Si replacing P in CsTaP₂O₈ (space group C2/m) (1 in 6) was studied in DFT-HSE06, where its calculated largest E_g near the Fermi energy equals 2.934 eV, its calculated HOMO-LUMO gap equals 2.269 eV, its total spin magnetic moment of the cell equals 1 μB and its maximum spin magnetic moment on a single atom equals 0.734 μB.
Pb3Sn3S4Se2 (space group P-1) was studied in HISS (remark: doubtful: the cell's symmetry or starting geometry may have kept it from a lower structure), where its calculated largest E_g near the Fermi energy equals 0.372 eV and its calculated HOMO-LUMO gap equals 0.372 eV.